* Sr3CaZr4N8 (space group C2/m): r2SCAN-L (remark: doubtful: it includes the strain energy of another functional's geometry) energy of mixing from CaZrN2 and SrZrN2 in the Imma structure 35.90 meV/atom